Calculated properties

| compound | symmetry | functional | max. atomic moment [Bohr magnetons] | magnetization [T] | energy advantage of parallel spin alignment over the best alternative arrangement [meV per magnetic atom] |
|---|---|---|---|---|---|
| RuCrSr2O6 | #87 | r2SCAN meta-GGA | 2.15 | 0.00 | -288 |